DFT results

- ScRhAgIn (No. 216): DFT (r2SCAN) reflectance (450 nm) 47 %, reflectance (550 nm) 40 %, reflectance (633 nm) 43 %, reflectance (650 nm) 45 %
- BaAuBi₃ (No. 31): r2SCAN+rVV10 resistivity times mean free path along worst axis 36.1 ×10⁻¹⁶ Ω m²